Mg3CdHg4Se8 (space group C2) / DFT (r2SCAN) (remark: doubtful: it includes the strain energy of another functional's geometry) / mixing enthalpy with respect to C2/c MgHgSe2 and C2/c CdHgSe2: 1.535 meV per atom